{"formula": "Cs2CaH2Cl2", "sg": "P4/mmm", "xc": "LDA", "electron band mass [m_e]": 1.07}